MS0 run on PdSn2 [Fm-3m], +3% uniaxial strain along [001] (remark: doubtful) finished: energy relative to the unstrained cell = 5.440 meV/atom
BEEF-vdW run on wolframite-type indium orthovanadate, under biaxial strain of +3% in the (001) plane, other dimensions fixed finished: energy relative to the unstrained cell = 17.23 meV/atom, mean in-plane stress, positive in tension = 7.539 GPa
GGA-PBEsol run on cubic K2S (dipotassium monosulfide) [Fm-3m], ε_[111] = +3%, uniaxial finished: energy relative to the unstrained cell = 2.018 meV/atom, uniaxial stress, positive in tension = 0.672 GPa
SCAN+rVV10 run on trigonal AlGaNP [P3m1], +4.5% axial strain along [0001] at fixed cross-section finished: energy relative to the unstrained cell = 27.17 meV/atom, uniaxial stress, positive in tension = 11.56 GPa
r²SCAN run on orthorhombic CuI2Rb3 [Immm], +1% isotropic strain within the (001) plane finished: energy relative to the unstrained cell = 0.536 meV/atom, mean in-plane stress, positive in tension = 0.172 GPa
LDA run on tetragonal In3NaP2Te2 [P-4m2], -3% isotropic strain within the (001) plane finished: energy relative to the unstrained cell = 11.24 meV/atom, mean in-plane stress, positive in tension = -2.068 GPa
HSE03 run on hexagonal HgSnYb [P63mc], +2% isotropic strain within the (0001) plane finished: energy relative to the unstrained cell = 7.811 meV/atom, mean in-plane stress, positive in tension = 2.182 GPa
GGA-PBEsol run on orthorhombic SiC (carborundum) [Imm2], -1.5% isotropic strain within the (001) plane finished: energy relative to the unstrained cell = 8.130 meV/atom, mean in-plane stress, positive in tension = -7.790 GPa
GGA-PBEsol run on monoclinic InTaO4 (indium orthotantalate) [C2/m], ε_[010] = -0.75%, uniaxial finished: energy relative to the unstrained cell = 0.557 meV/atom, uniaxial stress, positive in tension = -1.650 GPa
r2SCAN+D3(BJ) run on trigonal SSe7TiZr3 [P3m1], +1% isotropic strain within the (0001) plane finished: energy relative to the unstrained cell = 2.120 meV/atom, mean in-plane stress, positive in tension = 1.381 GPa
mBEEF run on NaLiTa2S4 [P-3m1], -1.5% biaxial strain in the (0001) plane, other dimensions held finished: energy relative to the unstrained cell = 4.984 meV/atom, mean in-plane stress, positive in tension = -4.141 GPa
HISS run on tetragonal Ag2AsCuTe4 [I-4], +2% isotropic strain within the (110) plane finished: energy relative to the unstrained cell = 5.510 meV/atom, mean in-plane stress, positive in tension = 1.459 GPa